RuAl in Pm-3m, randomly placed Nb atoms on Al sites, 6.1 per 100 lattice sites, or 12% of the Al sites
functional: DFT (PBEsol)
typical distance from Nb to the nearest Nb: 3.87 Å
typical distance from Nb to the nearest Al: 2.97 Å
typical distance from Nb to the nearest Ru: 2.60 Å
typical distance from Al to the nearest Al: 2.96 Å
typical distance from Al to the nearest Ru: 2.57 Å
typical distance from Ru to the nearest Ru: 2.95 Å